ZrCr2 in No. 63, (010) slab by r2SCAN → work function φ 3.77 eV
Nb5Se8 in No. 12 by PBEsol+DMFT at 600 K with a fixed double counting → smaller of the magnetic-ion shares of the valence and conduction band edge states in DMFT, taken as 0 when no gap exists or a wide band sets it 0.00 %